With r²SCAN, we obtain for the (011) face of orthorhombic Ni4B3 in C2221, No. 20 (spin polarization neglected) a surface energy σ of 2.3 J m-2.
With r²SCAN+rVV10, we obtain for the (132) face of monoclinic In2Ge2O7 a surface energy σ of 1.4 J m-2.
Calculations on the (0001) face of trigonal In3Ta6C4 in P-3m1, No. 164 with r²SCAN yield a surface energy σ of 1.1 J m-2.
With r²SCAN, we obtain for the (111) surface of Y5Ag2 in C2/c a surface energy σ of 1.1 J m-2.
With r²SCAN, we obtain for the (302) face of orthorhombic Tb2BaS4 in Pnma, No. 62 a surface energy σ of 0.8 J m-2.
With r²SCAN, we obtain for the (001) face of monoclinic AlV2B8 in C2/m, No. 12 a surface energy σ of 1.5 J m-2.
With r²SCAN, we obtain for the (01-15) face of rhombohedral OsW3Zr2 in R-3m, No. 166 a surface energy σ of 3.1 J m-2.
Calculations on the (100) surface of L12 Ni3Pd in Pm-3m with r²SCAN yield a surface energy σ of 2.2 J m-2.
Calculations on the (001) face of orthorhombic WB2O6 in P21212, No. 18 with r²SCAN+U+rVV10 yield a surface energy σ of 0.4 J m-2.
Calculations on the (110) face of tetragonal InKTe2 in I4/mcm, No. 140 with r²SCAN (remark: may be polar) yield a surface energy σ of 0.6 J m-2.
With r²SCAN, we obtain for the (021) face of monoclinic Sr4GeN4 in C2/c, No. 15 a surface energy σ of 0.7 J m-2.
With r²SCAN, we obtain for the (20-1) surface of Zn2Sn3Ta2O13 in P-1 a surface energy σ of 1.3 J m-2.
With r²SCAN, we obtain for the (111) face of orthorhombic NiSc in Cmcm, No. 63 (spin polarization neglected) a surface energy σ of 1.5 J m-2.
With r²SCAN, we obtain for the (230) face of monoclinic MgNa2GeO4 in Pc, No. 7 (remark: may be polar) a surface energy σ of 0.9 J m-2.
With r²SCAN, we obtain for the (2-1-11) face of trigonal Ge3SiO in P3, No. 143 (remark: may be polar) a surface energy σ of 1.2 J m-2.
With r²SCAN, we obtain for the (01-15) surface of YZr3N4 in R-3m a surface energy σ of 1.8 J m-2.
Calculations on the (110) face of monoclinic SnTe5 in P2/m, No. 10 with r²SCAN+rVV10 yield a surface energy σ of 0.3 J m-2.
With r²SCAN+rVV10, we obtain for the (111) surface of LaAs in Pm-3m (remark: perhaps lowered by a distortion) a surface energy σ of 0.8 J m-2.
With r²SCAN, we obtain for the (21-31) face of hexagonal RuZrAs a surface energy σ of 1.8 J m-2.
Calculations on the (01-12) face of rhombohedral Mg5TeSe4 in R3m, No. 160 with r²SCAN+rVV10 yield a surface energy σ of 0.7 J m-2.
Calculations on the (112) face of tetragonal HgAgBa4GeSb in P4/mmm, No. 123 with r²SCAN yield a surface energy σ of 0.5 J m-2.
With r²SCAN+rVV10, we obtain for the (10-12) face of trigonal Zn2BiLi3O6 in P3112, No. 151 a surface energy σ of 1.1 J m-2.
With r²SCAN, we obtain for the (001) surface of MnFe3Ga in P21/m a surface energy σ of 2.0 J m-2.
Calculations on the (10-2) face of monoclinic OsSn7Si16O48 in P2, No. 3 with r²SCAN yield a surface energy σ of 1.3 J m-2.